First-principles data

| compound | space group | system | functional | remark | result | experiment |
|---|---|---|---|---|---|---|
| CdCoF4 | I41/a | - | PBE+U | - | atomic volume 12.9 Å³/atom | - |
| magnesium cadmium tin oxide MgCd₂Sn₃O₆ | P3m1 | - | MACE-MPA-0 (machine-learned potential) | - | atomic volume 17.0 Å³/atom | - |
| titanium monosilicide | Cmmm | +2% axial strain in the [100] direction | GGA-PBEsol | doubtful | energy relative to the unstrained structure 1.810 meV per atom | - |
| Mg-Al compound MgAl | Fd-3m | - | GGA-PBEsol | - | density ρ 2.228 g cm⁻³; average nearest-neighbor distance 3.001 angstrom; lattice parameter a 8.489 angstrom | - |
| PtHfS₂Se₂ | P2/m | - | PBE+D3(BJ) | - | frequency of the lowest Γ-point optical mode (negative values denote imaginary frequencies) -89.63 cm⁻¹ | - |
| CrSeO6 | Pmma | - | PET-OMat-S (machine-learned potential) | without LO-TO splitting | maximum zone-center phonon frequency (no LO-TO splitting) 1015 cm⁻¹ | - |
| tantalum niobium oxide TaNbO₅ | Pm | - | DFT-LDA | doubtful | effective mass of electrons 0.50 mₑ | - |
| tantalum arsenide | I4₁md | -2.25% isotropic strain within the (001) plane | DFT-LDA | - | frequency of the lowest Γ-point optical mode (negative values denote imaginary frequencies) 129.1 cm⁻¹ | - |
| Ga₈P₃NAs₄ | R3m | +1.5% isotropic strain within the (0001) plane | MACE-MPA-0 (machine-learned potential) | - | energy relative to the unstrained structure 4.400 meV per atom; average in-plane normal stress (+ tensile, − compressive) 2.208 GPa | - |
| ZrW3N4 | C2/m | - | GGA-PBEsol | - | E_form -0.49 eV/atom | - |
| hafnium tin sulfide HfSnS₄ | - | two-dimensional crystal, ε = +4.5% along the shortest lattice translation, zero transverse strain | GGA-PBEsol | - | energy relative to the unstrained structure 16.92 meV per atom; uniaxial stress (tension positive) 3.092 N/m | - |
| Zr-Nb-Ag compound ZrNbAg₂ | Amm2 | using the ZrNbCu₂ cell parameters | r2SCAN meta-GGA | - | theoretical E_gap 0.00 eV | - |
| strontium cobalt arsenide SrCo₆As₄ | P-6m2 | - | GGA-PBE | - | theoretical Eg sampled on the k-grid (possibly larger than the full-zone gap, set to 0 when less than 0.1 eV) 0.00 eV | - |
| magnesium zinc oxide MgZn₄O₅ | Cm | (100) plane strained biaxially by +1%, remaining dimensions unchanged | r2SCAN meta-GGA | - | energy relative to the unstrained structure 2.291 meV per atom; average in-plane normal stress (+ tensile, − compressive) 3.219 GPa | - |
| Mn₂ErBSi | Cmcm | - | GGA-PBE | - | lattice parameter a 3.864 angstrom; cell parameter along the b axis 10.44 angstrom; unit-cell edge length c 6.926 angstrom | - |
| cuprite dicopper oxide | - | - | r2SCAN+D3(BJ) | - | Poisson's ratio (Voigt–Reuss–Hill average) 0.487; polycrystalline longitudinal sound velocity 4.637 km s⁻¹; polycrystalline shear wave velocity 0.736 km s⁻¹; Debye temperature ΘD from the average sound velocity 107.5 K | Poisson's ratio = 0.453 (Cu2O type, 293 K, Hill average from single-crystal elastic constants, ultrasonic pulse), longitudinal speed of sound = 4.5 km/s (single crystal), Debye temperature = 188 K (cuprite, 298 K) |